Simulation summary

In1 Pt8(001) slab in I4/mmm, 3.9 Å film
functional: DFT (PBEsol)
work function φ: 5.54 eV

Mg12Nd in C2/m
functional: DFT (PBEsol)
unit cell dimension a: 11.83 Å
b lattice parameter: 10.24 Å
c: 5.916 Å

RhCo8 in I4/mmm, neutral Rh-on-Co antisite (next to 11 Co and 1 Rh), 27-atom cell
functional: DFT (PBEsol)
remark: doubtful
net μ$_{spin}$ per cell: 39.55 μ_B

As4 Ga8 N3 Sb1 in P3m1
functional: PET-MAD-S 1.6 (machine-learned potential)
G$_{VRH}$: 37.02 GPa
isotropic Young's modulus in the Voigt–Reuss–Hill (VRH) scheme: 96.56 GPa
c$_{11}$: 122.2 GPa
c$_{12}$: 63.07 GPa
c$_{13}$: 48.19 GPa
c$_{33}$: 181.4 GPa

Cu2 Ge1 Te3 in Imm2, cadmium substitutional on copper, 10% Cd
functional: DFT (PBEsol)
electronic density of states near the Fermi level (within about 0.4 eV): 0.237 states/eV per atom

Co5PtAl2 in Amm2
functional: DFT (r2SCAN)
computed band gap: 0.00 eV

CoPt8 in I4/mmm, (100) surface, 8.2 Å film
functional: vdW-DF2
electronic density of states near the Fermi level (within about 0.2 eV): 1.584 states/eV per atom
spin polarization near E$_F$: -22.47 %
maximum local spin moment: 1.954 μ_B

Au8 Pd1, film, in (110) orientation,, about 12 Å thick ({100} on the underlying cubic axes), with Cu for the outermost Au
functional: DFT (PBEsol)
nearest-neighbor distance averaged over all atoms: 2.643 Å
height difference Δz between the highest and lowest atoms: 9.315 Å
shortest interatomic distance between a substituted site and the remainder of the film: 2.536 Å

Co2 Mg1 Nb1, film, in (110) orientation,, about 11 Å thick, with Ag for the outermost Mg
functional: DFT (r2SCAN)
work function φ: 4.62 eV

Au1 Cs2 Sb1 in Cmcm, arsenic substitutional on antimony, 1 in 8
functional: DFT (PBEsol)
substitution energy E$_{sub}$: 0.06 eV

Mg2 O4 Si1 in P-3m1, selenium substitutional on silicon, 1 in 6
functional: DFT (PBEsol)
substitution energy E$_{sub}$: 7.69 eV

Ga2Al2P3As in Pm, neutral Al vacancy (next to 2 As and 2 P), 32-atom cell
functional: DFT (PBEsol)
computed max. energy gap near E$_F$: 0.992 eV
computed HOMO-LUMO gap: 0.000 eV